First-principles data

AuCsO (I4/mmm, tetragonal) | HSE06 | bulk modulus 24 GPa
Ga2PdSc2 (Amm2, orthorhombic) | MACE-MPA-0 (machine-learned potential) | bulk modulus 83 GPa